Task: estimate the HSE06 on r2SCAN geometries result for cubic BN (F-43m) with Si on 6.25% of the B sites (5.3×10²¹ cm⁻³) (periodic array of neutral dopants, at the undoped r2SCAN lattice, no spin-orbit coupling) (remark: this method missed its lab check).
Answer: calculated E_g(charged) − E_g(neutral) for the undoped host with as many extra electrons in jellium -0.188 eV, electron optical effective mass (undoped host, same electron concentration, jellium background) 0.452 m_e and unscreened plasma frequency of the undoped host with the same number of electrons in a jellium background 4.03 eV

Q: What does r2SCAN+rVV10 give for a shorted capacitor of polar (Pca21) HfO2 (001) between Pt(110) electrodes (8 cation planes thick, fcc Pt strained to fit the film, abrupt single-domain model, polarization counted from cubic fluorite, polarized from bottom to top, with one O moved from the film's outermost layer into the electrode at the top interface, one per 79 Å², neutral cell, planes counted from the interface that the polarization points away from) (remark: not checked against measurements; the electrode is strained by up to 6.2%; an electrode reconstructed; the defect may be spread over several sites)?
A: The DOS(E_F) of cation plane 1 is 0.037 per eV per cation, the DOS(E_F) of cation plane 2 is 0.0032 per eV per cation, the DOS(E_F) of cation plane 3 is 0.00018 per eV per cation, the DOS(E_F) of cation plane 4 is 1.5e-05 per eV per cation, the DOS(E_F) of cation plane 5 is 2.7e-05 per eV per cation and the DOS(E_F) of cation plane 6 is 0.00032 per eV per cation.